Calculated properties

Bi₄Te₄SeS in P2/m was studied in r²SCAN+rVV10, where its formation energy equals -0.4 eV per atom.
Within HLE17, CdHg₂S₂Se in C2 is found to have a mean electron effective mass of 0.36 electron masses.
K₂RbSc₃S₆ in Cm was studied in HSE06 hybrid DFT, where its calculated band gap equals 2.9 eV.
GaPSiS in P3m1 was studied in PET-OMat-S+D3(BJ) (machine-learned potential), where its elastic constant C44 equals 16.96 GPa and its Poisson's ratio (Hill average) equals 0.204.
EuMnSbF in Pmmn was studied in DFT (PBEsol) (remark: without LO-TO splitting), where its highest zone-center phonon frequency equals 266 cm⁻¹.
fluorite-type barium fluoride (under biaxial strain of +0.8% in the (110) plane) was studied in PET-OMat-S (machine-learned potential), where its lowest optical phonon at the zone centre (negative if imaginary) equals 163.4 cm⁻¹, its mean lattice thermal conductivity at 300 K equals 4.340 W/(m K) and its mean lattice thermal conductivity at 300 K with a single isotope of each element equals 4.347 W/(m K). When unstrained BaF2 (fluorite, Fm-3m) is measured, the thermal conductivity is 0.11 W/(cm K), or 11 W/(m K) (single crystal, 323 K).
Within EAM (force field), NiCu₂Al in P4/mmm is found to have an elastic constant C44 of 38.58 GPa and a Poisson's ratio (Hill average) of 0.377.
Within PET-OMat-S (machine-learned potential), Cd₄PbS₅ in R3m is found to have a volume of 28 Å³ per atom.